{"compound": "Fe4PtNi", "space_group": "No. 65", "system": "+1.6% biaxial strain in the (001) plane, other dimensions held", "method": "MVS", "electronic density of states near the Fermi level (within about 0.2 eV) [states/eV per atom]": 0.879, "DOS spin polarization near EF [%]": -69.41, "highest spin magnetic moment among all atomic sites [μ_B]": 2.987}
{"compound": "Ru4Pt3", "space_group": "No. 44", "method": "GAM", "electronic density of states near the Fermi level (within about 0.2 eV) [states/eV per atom]": 1.153}
{"compound": "Si2C3", "space_group": "Imm2", "system": "at 3 GPa", "method": "optB88-vdW", "electronic density of states near the Fermi level (within about 0.2 eV) [states/eV per atom]": 0.147}
{"compound": "Ba2RuAu", "space_group": "No. 160", "method": "DFT (LDA)", "electronic density of states near the Fermi level (within about 0.2 eV) [states/eV per atom]": 0.696}